First-principles data

- KSbCrO3 (Imm2): MACE-MPA-0 (machine-learned potential) (remark: doubtful: it relaxed to a cell whose proportions differ from the given one's by over 8%) volume 15 Å³ per atom
- NiPtFeMn (P4mm): DFT-PBEsol density of states within about 0.2 eV of the Fermi level 0.762 states/eV per atom, mean Fermi velocity 3.504 10⁵ m/s, spin polarisation near the Fermi level -37.85 %, largest spin moment on one atom 3.414 μB
- ZnSnN2 (P3m1): DFT-PBE density 6.301 g/cm³, mean distance to the nearest neighbour 2.061 Å, lattice constant a 3.416 Å, lattice constant c 5.530 Å, mean distance from the Zn site to its 4 nearest neighbours 2.068 Å
- tetragonal potassium hexachlorostannate (P4/mnc): MS2 computed band gap 3.2 eV
- Pb4PtRh (Cmme): DFT (LDA) (remark: doubtful) density of states within about 0.4 eV of the Fermi level 0.529 states/eV per atom
- ZrSiSe (P4/nmm): DFT-PBE elastic constant C44 75.40 GPa, Poisson's ratio (Hill average) 0.210, longitudinal speed of sound in a polycrystal 5.020 km/s, transverse speed of sound in a polycrystal 3.042 km/s, elastic Debye temperature 376.0 K
- CdPbBr4, 2D sheet, isotropic in-plane strain of -0.5%: DFT-PBEsol ionization energy 6.7 eV
- Al2CuNi (R3m), using the NiAgAl2 cell parameters: DFT-r2SCAN (remark: doubtful) density of states within about 0.2 eV of the Fermi level 0.485 states/eV per atom
- Pd2AuHg (Fm-3m): DFT (LDA) lowest optical phonon at the zone centre (negative if imaginary) 117.9 cm⁻¹
- NiPtV (Pmmm), +3% biaxial strain parallel to (001): DFT-PBEsol lattice constant a 2.736 Å, lattice constant b 3.699 Å, lattice constant c 7.812 Å, density 12.80 g/cm³, mean distance to the nearest neighbour 2.527 Å, shortest distance from Ni to its first shell of neighbours 2.436 Å
- willemite-II Si3N4 (I-43d), -1.5% biaxial strain in the (111) plane: DFT-r2SCAN mean electronic relative permittivity 4.380; vs experimental value: unstrained Si3N4 (amorphous): electronic permittivity 3.8
- GaMo4Se4S4 (Cm): DFT-PBEsol formation energy -0.7 eV per atom